crystal; symmetry; case; functional; remark; ΔE_sub [eV]
LaZnSn; P63/mmc; Hf-on-La substitution (site 1 of 2), 1 in 12; rev-vdW-DF2; doubtful: it includes the strain energy of another functional's geometry; 2.4
CaNiN; P42/mmc; Cu substituting for Ni, 1 in 8; r²SCAN+rVV10; doubtful: it includes the strain energy of another functional's geometry; 0.4
NbFe4Rh; F-43m; Hf substituting for Nb, 1 in 4; r2SCAN meta-GGA; doubtful; -0.8
Ti4TaV3C4; R3m; Zr-on-Ti substitution (site 2 of 2), 1 in 8; AM05; doubtful: it includes the strain energy of another functional's geometry; 0.3
AuSiAs; P1; Sn substituting for Si (site 2 of 2), 1 in 12; r2SCAN meta-GGA; -; 0.4
Cs2PbPdCl6; Fm-3m; Pt-on-Pd substitution, 1 in 4; PET-OMat-S (machine-learned potential); -; 0.7
Y3AlC3; Pmma; O substituting for C (next to 1 Al), 1 in 12; r²SCAN+rVV10; doubtful: it includes the strain energy of another functional's geometry; -4.6
SrIrZnO5; C2/c; Ga-on-Zn substitution, 1 in 4; r2SCAN meta-GGA; -; -2.0
Pd4In3; R-3; Ag-on-In substitution, 1 in 12; r²SCAN+rVV10; doubtful: it includes the strain energy of another functional's geometry; 0.9
Ti3Ni4Ge2Si2; C2/m; Au-on-Ni substitution, 1 in 12; r²SCAN+rVV10; doubtful: it includes the strain energy of another functional's geometry; 1.7
Sn4S6SeTe; Cm; Ga-on-Sn substitution (next to 5 S and 1 Te), 1 in 8; AM05; doubtful: it includes the strain energy of another functional's geometry; 0.4
BaZrAs2O8; C2/m; Ge substituting for As, 1 in 8; r²SCAN+rVV10; doubtful: it includes the strain energy of another functional's geometry; 1.2
chalcopyrite CdSiAs2; I-42d; Bi substituting for Cd, 1 in 8; SevenNet-0 (machine-learned potential); -; 0.6
CsNa2Bi; P-3m1; Se-on-Bi substitution, 1 in 8; r²SCAN+SOC; doubtful: it includes the strain energy of another functional's geometry; -1.4
Ga2Al3N3P2; R3m; Ge-on-P substitution (next to 1 Al and 3 Ga), 1 in 8; r2SCAN meta-GGA; -; 1.7
NiAs-type PtSn; P63/mmc; Fe substituting for Sn, 1 in 16; r2SCAN meta-GGA; -; 1.5
ZrSi2; Cmcm; Fe substituting for Si (next to 2 Si and 6 Zr), 1 in 36; AM05; doubtful: it includes the strain energy of another functional's geometry; 1.4
LaAuCuGa2; Cmme; Li-on-Au substitution, 1 in 6; MACE-MPA-0 (machine-learned potential); -; 0.4
TaMo7; R-3m; vanadium-on-Mo substitution (site 2 of 4), 1 in 28; DFT (PBEsol); -; -0.3
cubic perovskite SrFeO3; Pm-3m; Ru-on-Fe substitution, 1 in 7; DFT (PBEsol); doubtful: the cell isn't fully relaxed; 1.2
CoNiB; Fdd2; Ga-on-Co substitution, 1 in 8; DFT (PBEsol); -; 0.8
Ga2Te5; I4/m; Al-on-Ga substitution, 1 in 16; r2SCAN meta-GGA; -; -0.4
LaRuCo2; R3m; Ba substituting for La, 1 in 8; SevenNet-l3i5 (machine-learned potential); -; 1.5
Ba2CuTeO6; I4/mmm; Nb substituting for Te, 1 in 4; r2SCAN meta-GGA; -; -5.2